* Ga4Au5Sr2 [#69]: r²SCAN Im ε_inter at ħω = 0.5 eV 92, Im ε_inter at ħω = 0.75 eV 61, Im ε_inter at ħω = 1 eV 45, Im ε_inter at ħω = 1.25 eV 32, Im ε_inter at ħω = 1.5 eV 22, Im ε_inter at ħω = 2 eV 13
* Mg2NiGe2 [C2/m]: r²SCAN Im ε_inter at ħω = 3 eV 19, Im ε_inter at ħω = 5 eV 8.5